Compound	Case	Theory	Remark	Result
low-cristobalite SiO2(101) carrying 4.9 NH2 per 100 Å²	reaction N-H* + ZrCl4 → N-ZrCl3* + HCl (first ligand exchange), slab area 1.63 nm² per cell	transition-state theory on r2SCAN+rVV10	this method missed its lab check on barriers; the products lie above the transition state; the surface is metastable, as it has a lower form	log10 of the rate constant of crossing the barrier in s⁻¹ (from the adsorbed state, 100 °C) -1.0; log10 of the rate constant of crossing the barrier in s⁻¹ (from the adsorbed state, 200 °C) 1.7; log10 of the rate constant of crossing the barrier in s⁻¹ (from the adsorbed state, 300 °C) 3.5; log10 of the rate constant of crossing the barrier in s⁻¹ (from the adsorbed state, 400 °C) 4.8
Si0.75Ge0.25(001)-(2×1) with H background coverage around the reaction site, fully strained to Si (−1.0%)	reaction SiH2Cl2(g) → SiH2Cl* + Cl* (dissociative adsorption) at the two atoms of one dimer (bare Ge and bare Ge), periodic surface cell, 2.36 nm²	transition-state theory on rev-vdW-DF2//r2SCAN+rVV10	r2SCAN+rVV10 missed its lab check on barriers; one random arrangement of the alloy	log10 of the rate constant of crossing the barrier in s⁻¹ (from the adsorbed state, 800 °C) 9.8; log10 of the rate constant of crossing the barrier in s⁻¹ (from the adsorbed state, 1000 °C) 10.2
Nb(110) with 0.8 Cl per nm² on its terrace	etch step *NbOCl2 + *Cl → NbOCl3(g) (the Nb is an adatom, and takes Cl from the terrace), 1.23 nm² cell	transition-state theory on r2SCAN+rVV10	not checked against measurements; a higher saddle may lie on the way; the products lie above the transition state	log10 of the rate constant of crossing the barrier in s⁻¹ (25 °C) 4.0; log10 of the rate constant of crossing the barrier in s⁻¹ (250 °C) 7.6; log10 of the rate constant of crossing the barrier in s⁻¹ (600 °C) 9.6
otherwise H-terminated Si(001)-(2×1) with nonrebonded SB steps	reaction CH3* + H* → CH4(g) (recombinative desorption) at two neighbouring atoms of a step's edge (Si-CH3 and Si-H), periodic surface cell, 4.73 nm²	transition-state theory on HSE06-D3(BJ)//r2SCAN+rVV10 with a CCSD(T) cluster correction	r2SCAN+rVV10 missed its lab check on barriers; a spin crossing wasn't calculated; a state with two lone dangling bonds may have a lower, spin-polarized form	log10 of the rate constant of crossing the barrier in s⁻¹ (400 °C) -10.9; log10 of the rate constant of crossing the barrier in s⁻¹ (600 °C) -5.4; log10 of the rate constant of crossing the barrier in s⁻¹ (800 °C) -2.0; log10 of the rate constant of crossing the barrier in s⁻¹ (1000 °C) 0.4
otherwise bare Si(001)-(2×1)	reaction SiH3* → SiH2* + H* (decomposition of an adsorbed fragment; the group's H moves to a surface Si atom that is three or more bonds from its site, and its Si atom bonds to a surface Ge atom that is bonded to its site) at the two atoms of one dimer (Si-SiH3 and Ge-H), periodic surface cell, 2.36 nm²	transition-state theory on rev-vdW-DF2//r2SCAN+rVV10	r2SCAN+rVV10 missed its lab check on barriers; a bare dimer is flat rather than buckled in some state; a lower path may exist; a spin crossing wasn't calculated; a structure isn't fully relaxed; its electronic state is in doubt	log10 of the rate constant of crossing the barrier in s⁻¹ (400 °C) 5.3; log10 of the rate constant of crossing the barrier in s⁻¹ (600 °C) 7.0; log10 of the rate constant of crossing the barrier in s⁻¹ (800 °C) 8.0; log10 of the rate constant of crossing the barrier in s⁻¹ (1000 °C) 8.7
fluorinated (111) surface of cubic bixbyite In2O3, 3.4 F atoms/nm²	ligand transfer F* + AlCl(CH3)2 → CH3* + AlFCl(CH3), which hands CH3 to a top In atom (originally bonded to 3 O and 3 F), 1.78 nm^2 surface supercell	transition-state theory on rev-vdW-DF2//r2SCAN+rVV10	r2SCAN+rVV10 missed its lab check on barriers; a higher saddle may lie on the way; the barrier may be largely the molecule's release from another site; the products lie above the transition state	log10 of the rate constant of crossing the barrier in s⁻¹ (from the adsorbed state, 150 °C) -6.7; log10 of the rate constant of crossing the barrier in s⁻¹ (from the adsorbed state, 250 °C) -3.1; log10 of the rate constant of crossing the barrier in s⁻¹ (from the adsorbed state, 350 °C) -0.6
(0001) surface of β-Si3N4 terminated by OH (6.0 nm⁻²) and NH (6.0 nm⁻²)	etch step (*N)SiF3 + HF(g) + H2O(g) → *NH + H2O(g) + SiF4(g) (HF breaking the last Si-N back bond, with H2O as the proton's relay; once the site has reacted with 2 HF), supercell cross-section 1.50 nm²	transition-state theory on RPBE//r2SCAN+rVV10	r2SCAN+rVV10 missed its lab check on barriers; the surface is metastable, as it has a lower form	log10 of the rate constant of crossing the barrier in s⁻¹ (from the adsorbed state, 25 °C) -11.3; log10 of the rate constant of crossing the barrier in s⁻¹ (from the adsorbed state, 250 °C) -1.5; log10 of the rate constant of crossing the barrier in s⁻¹ (from the adsorbed state, 600 °C) 3.6
otherwise H-covered Si(001)-2×1, with one As atom just under the site	reaction Cl* + H* → HCl(g) (recombinative desorption) at neighbouring atoms of two dimers in one row (Si-Cl and Si-H), 2.36 nm² cell	transition-state theory on RPBE//r2SCAN+rVV10	r2SCAN+rVV10 missed its lab check on barriers; the products lie above the transition state	log10 of the rate constant of crossing the barrier in s⁻¹ (400 °C) 0.4; log10 of the rate constant of crossing the barrier in s⁻¹ (600 °C) 3.3; log10 of the rate constant of crossing the barrier in s⁻¹ (800 °C) 5.2; log10 of the rate constant of crossing the barrier in s⁻¹ (1000 °C) 6.5
amorphous Al2O3 surface bearing 7.2 OH per square nanometre	etch step *Al + *OH + HF(g) + HF(g) → *Al-F + HF(g) + H2O(g) (HF turning OH into H2O, with a second HF as the proton's relay), 1.11 nm^2 surface supercell	transition-state theory on rev-vdW-DF2//r2SCAN+rVV10	not checked against measurements; one patch of a glass that a learned potential made; other bonds change too; the products lie above the transition state; the surface is metastable, as it has a lower form	log10 of the rate constant of crossing the barrier in s⁻¹ (from the adsorbed state, 25 °C) 6.1; log10 of the rate constant of crossing the barrier in s⁻¹ (from the adsorbed state, 250 °C) 9.0; log10 of the rate constant of crossing the barrier in s⁻¹ (from the adsorbed state, 600 °C) 10.5
Ge(100)-(2×1):H, one H per surface dimer atom	reaction Ge-H* + BCl3 → Ge-BCl2* + HCl (ligand exchange on a hydrogen-ended surface), periodic surface cell, 1.28 nm²	transition-state theory on ωB97M-V//r2SCAN+rVV10 with a CCSD(T) cluster correction	not checked against measurements	log10 of the rate constant of crossing the barrier in s⁻¹ (from the adsorbed state, 300 °C) 0.5; log10 of the rate constant of crossing the barrier in s⁻¹ (from the adsorbed state, 400 °C) 2.4
hydroxylated monoclinic HfO2(001), with 7.6 bridging OH per nm²	reaction O-Hf(NEtMe)3* + H2O → O-Hf(NEtMe)2(OH)* + HNEtMe (co-reactant's ligand exchange; following O-H* + Hf(NEtMe)4 → O-Hf(NEtMe)3* + HNEtMe; the grafted Hf is bonded to two O and one OH of the surface), 1.06 nm² cell	transition-state theory on rev-vdW-DF2//r2SCAN+rVV10	r2SCAN+rVV10 missed its lab check on barriers; a higher saddle may lie on the way; the barrier may be largely the molecule's release from another site	log10 of the rate constant of crossing the barrier in s⁻¹ (from the adsorbed state, 300 °C) 5.4; log10 of the rate constant of crossing the barrier in s⁻¹ (from the adsorbed state, 400 °C) 6.5
OH-terminated 4H-SiC(0001) (one OH per surface Si atom)	etch step (*C)3Si(OH) + HF(g) + H2O(g) → (*C)3SiF + H2O(g) + H2O(g) (HF replacing OH, with H2O as the proton's relay), supercell cross-section 0.98 nm²	transition-state theory on rev-vdW-DF2//r2SCAN+rVV10	r2SCAN+rVV10 missed its lab check on barriers; on the hexagonally stacked one of this polytype's two terraces	log10 of the rate constant of crossing the barrier in s⁻¹ (from the adsorbed state, 25 °C) -14.8; log10 of the rate constant of crossing the barrier in s⁻¹ (from the adsorbed state, 250 °C) -3.9; log10 of the rate constant of crossing the barrier in s⁻¹ (from the adsorbed state, 600 °C) 1.8
H-passivated Si(001)-2×1, except at the reaction site, with a single subsurface Ga atom just below that site	reaction SiHCl3(g) → SiHCl2* + Cl* (dissociative adsorption) at the two atoms of one dimer (bare Si and bare Si), periodic surface cell, 2.36 nm²	transition-state theory on HSE06-D3(BJ)//r2SCAN+rVV10	r2SCAN+rVV10 missed its lab check on barriers	log10 of the rate constant of crossing the barrier in s⁻¹ (from the adsorbed state, 800 °C) 9.6; log10 of the rate constant of crossing the barrier in s⁻¹ (from the adsorbed state, 1000 °C) 10.0
clean Si(001)-2×1	reaction Sb (adatom) + Si (top layer) → Sb (top layer) + Si (adatom) (an adatom's exchange into the top layer), 2.36 nm² cell	transition-state theory on r2SCAN+rVV10	not checked against measurements; a bare dimer is flat rather than buckled in some state; its electronic state is in doubt; other bonds change too	log10 of the rate constant of crossing the barrier in s⁻¹ (400 °C) 0.2; log10 of the rate constant of crossing the barrier in s⁻¹ (600 °C) 3.2; log10 of the rate constant of crossing the barrier in s⁻¹ (800 °C) 5.1; log10 of the rate constant of crossing the barrier in s⁻¹ (1000 °C) 6.4
H/GaN(0001), with the reaction site excluded from the H coverage	reaction CH3* + H* → CH2* + H2(g) (elimination from an adsorbed fragment; the group's H leaves with the other site's H) at two neighbouring top atoms (Ga-CH3 and Ga-H), 0.75 ML H coverage, 1.05 nm² surface cell	transition-state theory on r2SCAN+rVV10	not checked against measurements	log10 of the rate constant of crossing the barrier in s⁻¹ (700 °C) -0.1; log10 of the rate constant of crossing the barrier in s⁻¹ (900 °C) 2.0; log10 of the rate constant of crossing the barrier in s⁻¹ (1100 °C) 3.4
amorphous InGaZnO4 with 6.9 OH per nm²	reaction O-GaEt2* + H2O → O-GaEt(OH)* + C2H6 (co-reactant's ligand exchange; following O-H* + GaEt3 → O-GaEt2* + C2H6; the grafted Ga is bonded to two O of the surface), 1.16 nm² cell	transition-state theory on rev-vdW-DF2//r2SCAN+rVV10	r2SCAN+rVV10 missed its lab check on barriers; a lower path may exist; one patch of a glass that a learned potential made; other bonds change too	log10 of the rate constant of crossing the barrier in s⁻¹ (from the adsorbed state, 100 °C) -2.5; log10 of the rate constant of crossing the barrier in s⁻¹ (from the adsorbed state, 200 °C) 0.7; log10 of the rate constant of crossing the barrier in s⁻¹ (from the adsorbed state, 300 °C) 2.8; log10 of the rate constant of crossing the barrier in s⁻¹ (from the adsorbed state, 400 °C) 4.2